Simulation summary

Compound, System, Functional, Remark, Ground-state intrinsic atomic orbital (IAO) charge on the nitrogen atom [e]
Si3N4 on Si(001), N atom (bonded to 1 H at 1.02 Å and 2 Si at 1.72 to 1.74 Å; bonded to the added H; 0.1 Å into the amorphous Si3N4 from the interface) at interstitial H (charge +1; 0.9 Å into the amorphous Si3N4 from the interface) in a stack, HSE, one small model of the interface; a bond of the stack has broken, -1.03
SiO2 on the polar faces of Al0.25Ga0.75N, N atom (bonded to 1 Al at 1.81 Å and 3 Ga at 1.92 to 2.02 Å; 2.0 Å from the defect's centre; 1.5 Å into the Al0.25Ga0.75N from the interface at the metal face (0001) of Al0.25Ga0.75N) at a Ga dangling bond (backed by three N) (charge 0; spin moment 1 μB; 0.5 Å into the Al0.25Ga0.75N from the interface at the metal face (0001) of Al0.25Ga0.75N) in a stack, HSE, one small model of the interface, -0.94
SiO2/Si(001) structure after nitridation, added N atom (bonded to 3 Si at 1.83 to 1.85 Å; 1.8 Å into the Si from the interface) at a Si dangling bond (backed by three Si) with N in place of the Si (charge 0; 1.8 Å into the Si from the interface) in a stack, HSE, one small model of the interface, -0.96